Simulation summary

1. AgCu3O2 in R-3m, Ag on Cu's site, in the growth that favours it most: r2SCAN with HSE06 band edges formation energy in the 0 charge state with the Fermi level at the valence band maximum 0.61 eV, formation energy in the -1 charge state with the Fermi level at the valence band maximum 2.89 eV, formation energy in the -2 charge state with the Fermi level at the valence band maximum 5.44 eV